First-principles data

crystal & space group & case & functional & calculated smallest direct gap [eV] & expt. \\
\hline
ordered In0.6Al0.4As & R3m & +1% biaxial strain in the (0001) plane & DFT-PBEsol & 0.178 & - \\
AgBiO2 & C2/m & - & HSE06@PBE & 3.011 & - \\
La2ScBiO6 & Fm-3m & - & DFT (r2SCAN) & 0.435 & - \\
LISe (LiInSe2) & I4/mcm & - & DFT-PBE & 1.373 & LiInSe2 (Pna21): band gap = 2.86 eV \\
GeSi5 & C2/m & -4.5% uniaxial strain along [010] & r2SCAN0 & 1.615 & - \\
ordered Hg0.25Zn0.75S & P3m1 & - & HSE06@PBE & 1.923 & - \\
ordered Mg2Ge0.5Sn0.5O4 & P3m1 & - & HSE06@PBE & 4.395 & - \\
Ba3B2As4 & P212121 & +2% biaxial strain in the (010) plane, other dimensions held & DFT-PBE & 1.490 & - \\
Sr2GaTaN4 & P4mm & - & DFT-PBEsol & 0.983 & - \\
Cs2PdF6 & Fm-3m & +1% uniaxial strain along [111] & HSE06@PBE & 4.590 & - \\
cubic lanthanum aluminum oxide & Pm-3m & +3% biaxial strain in the (110) plane, other dimensions held & GW (G0W0 from PBEsol) & 4.773 & unstrained LaAlO3 (perovskite, R-3c): band gap = 5.6 eV \\
ordered GeS0.5Te0.5 & Cm & - & HSE06@PBE & 0.953 & - \\